Simulation summary

r²SCAN predicts that a Sb-on-Ca substitution (SbCa) in rhombohedral RhCaF$_{6}$ in R-3, No. 148 (1 out of 4) has a total magnetic moment per cell of 3 μ_B and a maximum site-projected spin moment of 0.602 μ_B.
r²SCAN predicts that a neutral missing O atom (VO) (site 3 of 4) in monoclinic U$_{2}$CaSrO$_{8}$ in P2/m, No. 10 (periodic cell with 24 atoms) has a total magnetic moment per cell of 2 μ_B and a maximum site-projected spin moment of 0.798 μ_B.
AK13 predicts that an Au-on-In substitution (AuIn) in rhombohedral IGZO (InGaZnO$_{4}$) in R3m, No. 160 (1 out of 4) has a total magnetic moment per cell of 1.998 μ_B and a maximum site-projected spin moment of 0.860 μ_B.
r2SCAN+D3(BJ)-ATM predicts that a Ca-on-Bi substitution (CaBi) (site 2 of 2) in monoclinic Bi$_{2}$SrO$_{4}$ in C2/m, No. 12 (1 out of 8) has a total magnetic moment per cell of 1 μ_B and a maximum site-projected spin moment of 0.314 μ_B.